## reaction Ru(dmbd)* + O* → Ru(CH3C(CH)C(CH2)CH3)* + OH* on Ru(10-11), dmbd: 2,3-dimethylbutadiene
harmonic transition-state theory on optB88-vdW//rev-vdW-DF2 results
remark: the same calculation in rev-vdW-DF2 missed its lab check on barriers
log10 k_fwd (s⁻¹ per site, unit coverages) at 200 °C: -2.5
log10 k_fwd (s⁻¹ per site, unit coverages) at 300 °C: 0.3
log10 k_fwd (s⁻¹ per site, unit coverages) at 400 °C: 2.3
log10 of the backward rate constant in site⁻¹ s⁻¹ at 300 °C and unit coverages: 2.8

## MoO(N(CH3)2)* → MoO* + N(CH3)2* on the Mo(110) surface
harmonic transition-state theory on optB88-vdW//rev-vdW-DF2 results
remark: the same calculation in rev-vdW-DF2 missed its lab check on barriers; no saddle, as the path falls straight to the products
log10 k_fwd (s⁻¹) at 200 °C: 7.2
log10 k_fwd (s⁻¹) at 300 °C: 8.1
log10 k_fwd (s⁻¹) at 400 °C: 8.7
log10 of the backward rate constant in site⁻¹ s⁻¹ at 300 °C and unit coverages: 11.0